Q: What does TPSS give for Al2Ga3P5 (100) in Imm2, #44 (7.7 Å film) (remark: doubtful: it includes the strain energy of another functional's geometry)?
A: The E_surf is 0.81 J/m2.